Task: estimate the PET-MAD-S 1.6 (machine-learned potential) result for SnSb3 [R-3m].
Answer: formation energy 0.01 eV per atom

Task: estimate the GGA-PBEsol result for CsMg4SbP2 [P4/mmm] (remark: doubtful).
Answer: static dielectric constant ε_0 15.0

Q: What does PET-OMat-S (machine-learned potential) give for Ta3W2CN4 [P3m1] (on the lattice of Ta3Zr2CN4)?
A: The stiffness matrix element C44 is 129.3 GPa, the Poisson's ratio (Voigt–Reuss–Hill average) is 0.244, the longitudinal sound speed in the polycrystalline material is 5.814 km/s, the polycrystalline shear wave velocity is 3.381 km/s and the Debye characteristic temperature from elastic data is 493.1 K.

Task: estimate the PET-OMat-S (machine-learned potential) result for Cu4Ru2NiAl9 [P4mm].
Answer: formation energy -0.34 eV per atom

Task: estimate the GGA-PBEsol result for WRh3 [P6_3/mmc].
Answer: formation energy -0.30 eV per atom

Task: estimate the r²SCAN result for Ta4Nb7 [P-1] (at 12 GPa).
Answer: DOS within ~0.4 eV of E_F 1.294 states/eV per atom

Task: estimate the HSE result for Sr2Os4GeP3 [Amm2] (at 12 GPa).
Answer: DOS within ~0.2 eV of E_F 0.244 states/eV per atom

Task: estimate the HSE result for Pb2Mg2SSe3 [P4mm] (+3% (110) biaxial strain, out-of-plane dimension fixed).
Answer: computed minimum direct band gap 1.716 eV, strain energy 12.74 meV per atom and average in-plane stress (σ_xx + σ_yy)/2 (tensile > 0) 2.373 GPa

Task: estimate the r²SCAN result for Co4Pt5Zn [P4/mmm].
Answer: net magnetic moment μ 0.99 μB/atom

Task: estimate the PET-OMat-S (machine-learned potential) result for Cs2TlBr3 [Immm] (remark: without LO-TO splitting).
Answer: maximum zone-center phonon frequency (no LO-TO splitting) 82 cm^-1

Q: What does GGA-PBEsol give for Y2GaAl4Si [Amm2] (remark: without LO-TO splitting)?
A: The maximum zone-center phonon frequency (no LO-TO splitting) is 326 cm^-1.

Task: estimate the GGA-PBEsol result for Ti2W5 [Fmmm].
Answer: formation energy -0.03 eV per atom

Q: What does SCAN give for Ca2CdSeO6 [Fm-3m]?
A: The volume per atom is 12.2 Å³ per atom.

Task: estimate the HSE06+D3(BJ) result for nickel(IV) oxide (NiO2) [P6_3mc].
Answer: volume per atom 9.7 Å³ per atom

Q: What does rVV10 give for Sn2Pt2S6TeSe [P1]?
A: The formation energy is -0.45 eV per atom.

Q: What does MACE-MPA-0 (machine-learned potential) give for Ti2Mo2Ru [I4/mmm] (+1.2% [100] uniaxial strain)?
A: The strain energy is 2.385 meV per atom and the uniaxial tensile stress (negative in compression) is 4.111 GPa.

Task: estimate the PET-OMAD-S (machine-learned potential) result for Sb3S4 [P6_3/m] (remark: without LO-TO splitting).
Answer: maximum zone-center phonon frequency (no LO-TO splitting) 295 cm^-1

Q: What does MACE-MPA-0 (machine-learned potential) give for MgB2GeO6 [R-3]?
A: The Voigt–Reuss–Hill shear modulus is 101.4 GPa, the E_VRH is 250.9 GPa, the stiffness matrix element C11 is 387.3 GPa, the stiffness matrix element C12 is 103.7 GPa, the stiffness matrix element C13 is 62.95 GPa and the stiffness matrix element C33 is 244.4 GPa.

Task: estimate the GGA-PBEsol result for CoPt2AgAl4 [Pmmm].
Answer: net magnetic moment μ 0.09 μB/atom

Task: estimate the PET-OMat-S (machine-learned potential) result for Ti5Cr3 [P4/mmm].
Answer: formation energy 0.04 eV per atom

Q: What does GGA-PBEsol give for AlPO4 [P6422] (-2% biaxial strain in the (0001) plane) (remark: doubtful)?
A: The hole effective mass (harmonic mean over directions) is 2.531 m₀.

Q: What does GW (G₀W₀@r2SCAN) give for Cs2SrSnGeTe4 [Cm]?
A: The computed minimum direct band gap is 1.674 eV.

Q: What does GGA-PBEsol give for ZrNbCN [Pmma] (-0.5% biaxial strain in the (001) plane)?
A: The volume per atom is 11.3 Å³ per atom.

Q: What does DFT-LDA give for HfSeHBr [R3m]?
A: The computed energy gap is 1.74 eV.